DFT results

Mn11Pd21 in P4/mmm was studied in r2SCAN, where its volume per atom equals 14.8 Å³/atom.

Ti3CoN in Pm-3m was studied in r2SCAN, where its formation energy per atom equals -0.88 eV/atom.

Cr3ZnB in I4/mmm was studied in r2SCAN, where its computed energy gap equals 0.00 eV.

Within r2SCAN, LaYH4 in P4/mmm is found to have a crystal density of 4.80 g cm⁻³, a decomposition energy (negative if stable) of 12 meV atom⁻¹, an atomization energy per atom of 3.65 eV/atom and a density of states at the Fermi level of 0.26 per eV per atom.

La2CuO4 in Cmce was studied in r2SCAN, where its net magnetization equals 0.00 μB/atom.

Ca4HfAs4 in P21/c was studied in r2SCAN, where its net magnetization equals 0.00 μB/atom.

Within r2SCAN+rVV10, AlSiNSeF2 in C2 is found to have a crystal density of 3.46 g cm⁻³, a decomposition energy (negative if stable) of 99 meV atom⁻¹ and an atomization energy per atom of 5.20 eV/atom.

Within r2SCAN, Mn2CoSi3 in P21 is found to have a volume per atom of 11.4 Å³/atom.

CrFeAl in P4/nmm was studied in r2SCAN, where its crystal density equals 5.79 g cm⁻³, its decomposition energy (negative if stable) equals 28 meV atom⁻¹, its atomization energy per atom equals 4.08 eV/atom and its density of states at the Fermi level equals 0.39 per eV per atom.

Fe2PdAl3 in C2/m was studied in r2SCAN, where its volume per atom equals 13.2 Å³/atom.

Ir8W7Se36 in P3 (no spin) was studied in r2SCAN+rVV10, where its formation energy per atom equals -0.44 eV/atom.

SrCu2O3 in Cmmm was studied in r2SCAN, where its maximum on-site magnetic moment equals 0.51 Bohr magnetons, its saturation magnetization equals 0.00 T and its energetic preference for ferromagnetism over the lowest-lying alternative ordering equals -105 meV per magnetic atom.

The (021) surface of Li2Pt5Al in Pbam was studied in r2SCAN, where its electron work function equals 4.41 eV.

Mn3Co2Ge5 in Pmmm was studied in r2SCAN, where its maximum on-site magnetic moment equals 3.63 Bohr magnetons, its saturation magnetization equals 0.00 T, its abs((N_↑ − N_↓)/(N_↑ + N_↓)) at EF equals 0.00 % and its energetic preference for ferromagnetism over the lowest-lying alternative ordering equals -38 meV per magnetic atom.

Within r2SCAN, Cu2GeMoO6 in Ima2 is found to have a formation energy per atom of -1.49 eV/atom.

Within r2SCAN, MgCu2Ag in P3 is found to have a volume per atom of 14.9 Å³/atom.